Simulation summary

compound & symmetry & theory & remark & magnetic moment [μB/atom] \\
\hline
cubic MgTi$_{3}$N & Pm$\bar{3}$m, cubic & r2SCAN & - & 0.00 \\
Ta12Ni11B10 & P-6m2 & revTPSS & - & 0.00 \\
trigonal MgBe$_{2}$N$_{2}$ & P$\bar{3}$m1, trigonal & r2SCAN+rVV10 & - & 0.00 \\
Hf6BSb2 & P-62m & r2SCAN & - & 0.00 \\
tetragonal Ta$_{2}$Ga & I4/mmm, tetragonal & r2SCAN & the magnetic order is undecided & 0.13 \\
tetragonal Ta$_{2}$Be & I4/mcm, tetragonal & r2SCAN & - & 0.00 \\
rhombohedral W$_{9}$Re & R$\bar{3}$m, rhombohedral & r2SCAN & - & 0.00 \\
Hf2WC3 & P63/mmc & r2SCAN & - & 0.00 \\
MnFe & Pmma & r2SCAN & - & 0.00 \\
tetragonal NaTa$_{2}$C$_{2}$F & P4/nmm, tetragonal & r2SCAN & - & 0.00 \\
Zr6Re6AlSi5 & P-62m & PBEsol & - & 0.00 \\
trigonal Mg$_{2}$Zr$_{2}$N & P$\bar{3}$m1, trigonal & r2SCAN & - & 0.00 \\
monoclinic Ta$_{3}$N & C2/c, monoclinic & r2SCAN & - & 0.00 \\
MnHf3N4 & Pm-3m & r2SCAN & - & 0.00 \\
trigonal Zn$_{2}$Cr$_{7}$SbSe$_{2}$S$_{6}$ & P$\bar{3}$1m, trigonal & r2SCAN & - & 1.50 \\
WMoB & Fmmm & r2SCAN & - & 0.00 \\
trigonal Sc$_{2}$Ti$_{5}$B$_{8}$C$_{3}$ & P$\bar{3}$m1, trigonal & r2SCAN+rVV10 & - & 0.00 \\
monoclinic BiScHf$_{2}$O$_{8}$ & P2, monoclinic & r2SCAN & - & 0.00 \\
monoclinic HfTa$_{3}$Ni$_{3}$Al$_{5}$ & Cm, monoclinic & r2SCAN & the magnetic order is undecided & 0.16 \\
rhombohedral CaHfO$_{3}$ & R$\bar{3}$, rhombohedral & r2SCAN & - & 0.00 \\
tetragonal ordered Hf$_{1.5}$Zr$_{1.5}$Os & P4/mmm, tetragonal & r2SCAN & - & 0.00 \\
hexagonal HfNb$_{2}$S$_{3}$ & P$\bar{6}$2m, hexagonal & r2SCAN & - & 0.00 \\
CsCl-type NiAl & - & r2SCAN & - & 0.00 \\
ZrCuSiAs-type SmMnAsO & P4/nmm & r2SCAN & 4f moments left out & 0.00 \\